Simulation summary

With PBEsol, we obtain for Hg2Te3Zn [C2] (+1% uniaxial strain along [100]) an electron effective mass m* of 0.23 m_e.
With r2SCAN, we obtain for Bi2InO6Sc [R3] (+2.25% shear strain between [0001] and [11-20]) (remark: doubtful) an electron effective mass m* of 0.73 m_e.